{"compound": "ZnO(0001) (wurtzite, hydroxylated, 5.6 bridging OH/nm²)", "system": "surface Zn atom (bonded to 3 O, and to Cl of the adsorbate; 1.3 Å below the adsorbate-free surface's top heavy atom) beside reacted Si2Cl6 (split into Cl5Si2 (on O) and Cl (on Zn)), adsorbed at a surface density of 0.92 × 10¹⁴ per cm²", "method": "r2SCAN ΔSCF on r2SCAN+rVV10 geometries", "remark": "its lab check passed, but had no case like this; the slab has an unscreened polarization field; the slab's own field lowers the top's lines by roughly 0.2 eV against the substrate's; other products may be lower", "core-level Zn 2p3/2 binding-energy shift (relative to the substrate's own line) [eV]": 0.35, "initial-state part of the Zn 2p3/2 shift (relative to the substrate's own line) [eV]": 0.26}